Ag3Au4Mg in I4/mmm, tetragonal by r2SCAN => average interband ε₂ between 800 and 2500 nm 19
GaRh6Ru in P4/mmm, tetragonal by r2SCAN => average interband ε₂ between 800 and 2500 nm 94
Au6Ba2PdSi in R-3m, rhombohedral by r2SCAN => average interband ε₂ between 800 and 2500 nm 25
NbPd2Pt in I4/mmm, tetragonal by r2SCAN => average interband ε₂ between 800 and 2500 nm 20
CuGaSiTi in P4/nmm, tetragonal by r2SCAN => average interband ε₂ between 800 and 2500 nm 31
AuPdSc in I4mm, tetragonal by r2SCAN => average interband ε₂ between 800 and 2500 nm 24
BaPdSn2Ge in I4mm by r2SCAN => average interband ε₂ between 800 and 2500 nm 31
Pt3Si4TaY2 in P-4m2, tetragonal by r2SCAN => average interband ε₂ between 800 and 2500 nm 28
SrRuPdGe2 in I-4m2 by r2SCAN => average interband ε₂ between 800 and 2500 nm 21
neodymium hexaboride (NdB6) in Pm-3m, cubic by r2SCAN => average interband ε₂ between 800 and 2500 nm 1.7
Al2Ca3Sn2 in Immm, orthorhombic by r2SCAN => average interband ε₂ between 800 and 2500 nm 8.9
CaNi6Sb4 in P-6m2, hexagonal by r2SCAN => average interband ε₂ between 800 and 2500 nm 34